Calculated properties

We ran MACE-MPA-0 (machine-learned potential) on Zr2PtPd (Amm2) (remark: without LO-TO splitting) and found that its ω<sub>max</sub>(Γ) is 167 cm-1.